{"compound": "GePt", "space_group": "P6_3/mmc", "method": "r2SCAN", "rigidity modulus [GPa]": 50, "elastic modulus [GPa]": 137}
{"compound": "Al2BeC36Si34", "space_group": "Cm", "method": "r2SCAN", "rigidity modulus [GPa]": 194, "elastic modulus [GPa]": 450}